With PBEsol, we obtain for Au_2 on Ru(0001)-(2×2)-O (0.25 ML, hcp sites) (no reaction with the surface) (remark: the same calculation in r2SCAN+rVV10 missed its lab check) an energy of the heaped or upright form less the flat-lying form of 1.19 eV.